1. Al$_{4}$P$_{2}$AsSb (R3m, no. 160), at 2 GPa: GGA-PBEsol (remark: without LO-TO splitting) maximum zone-center phonon frequency (no LO-TO splitting) 439 cm^-1
2. B$_{3}$N$_{2}$P (Imm2, no. 44), +2.4% biaxial strain in the (100) plane: SOGGA11 (remark: without LO-TO splitting) maximum zone-center phonon frequency (no LO-TO splitting) 928 cm^-1
3. Pb$_{2}$O$_{3}$ (P2$_{1}$/c, no. 14), at 8 GPa: GGA-PBEsol (remark: without LO-TO splitting) maximum zone-center phonon frequency (no LO-TO splitting) 593 cm^-1
4. HfNiZn$_{2}$ (F$\bar{4}$3m, no. 216), on the lattice of HfPdZn2: LDA (remark: doubtful: differences from other cells or methods may come from unequal k-meshes, smearings or other settings; without LO-TO splitting) maximum zone-center phonon frequency (no LO-TO splitting) 181 cm^-1